| Compound | Space group | Case | Functional | Remark | Result |
|---|---|---|---|---|---|
| Mg2PbF6 | P-31m | neutral Mg interstitial, 27-atom cell, from the pure elements | GGA-PBEsol | - | energy of formation 1.06 eV |
| monoclinic Pb4SSe3 | P21/m | neutral V_Se center (site 3 of 3), supercell size: 32 atoms, reference: pure elements | GGA-PBEsol | - | energy of formation 2.20 eV |
| hexagonal GeNi(10-10) | P6/mmm | 5.7 Å slab | r²SCAN | - | calculated electronic band gap 0.00 eV |
| PtSeTe | P21/m | (010) surface, 5.9 Å film | HSE | - | WF 5.31 eV |
| orthorhombic CuLa2Pd2 | Immm | neutral V_Cu center, periodic cell with 40 atoms | HSE | - | DOS within ~0.4 eV of E_F 0.595 states/eV per atom |
| rhombohedral GaNiO6Sn2 | R3 | - | BLYP | - | calculated electronic band gap 0.00 eV |
| triclinic Cu2Se2SiTe2Zn | P1 | - | sX-LDA | - | calculated electronic band gap 1.18 eV |
| monoclinic Ni4Si12TiZr | C2/m | - | SevenNet-l3i5 (machine-learned potential) | doubtful: it relaxed to a cell whose proportions differ from the given one's by over 8% | incompressibility 142 GPa |
| tetragonal AlCuNb(100) | I4mm | 5.7 Å slab | GGA-PBEsol | - | WF 4.13 eV |
| cubic double perovskite AlO6Sr2Ta | - | Zn_Ta center, 1 out of 4 | LDA | doubtful: it includes the strain energy of another functional's geometry | ΔE_sub 11.59 eV |
| PdNi7 | P4/mmm | Pt substituting for Ni (site 3 of 4), 14.3% Pt | GGA-PBEsol | - | DOS within ~0.4 eV of E_F 1.520 states/eV per atom; spin polarisation near the Fermi level -57.52 %; total magnetization of the cell 4.526 μB; max. atomic spin moment m_s 0.751 μB |
| Au2Zn4Zr3 | - | (001)-oriented slab, thickness ≈ 14 Å, indexed as {10-11} in the underlying hexagonal cell, Cu substituted for the outermost Zn | r²SCAN | - | DOS within ~0.2 eV of E_F 0.600 states/eV per atom |
| hexagonal Ga2Ir | P-62m | In_Ga center (12-fold site), 1 out of 18 | r²SCAN+SOC | - | DOS within ~0.4 eV of E_F 0.281 states/eV per atom |
| Co3Nb | - | (0001)-oriented slab, ca. 14 Å thick, outermost cobalt exchanged for copper | GGA-PBEsol | - | ⟨d_NN⟩ 2.456 Å; vertical distance between the top and bottom atoms 12.58 Å; separation between a replacement atom and the closest atom in the rest of the thin film 2.563 Å |
| monoclinic NiPd2Te6(010) | C2/m | 8.0 Å slab | GGA-PBEsol | - | surface energy γ 0.62 J m-2 |
| tetragonal AgBiPd6 | P4/mmm | - | r²SCAN | - | DOS within ~0.4 eV of E_F 0.707 states/eV per atom; Voigt–Reuss–Hill shear modulus 30.90 GPa; E_Hill 86.79 GPa; elastic tensor component C11 226.4 GPa; elastic tensor component C12 93.32 GPa; elastic tensor component C13 137.3 GPa |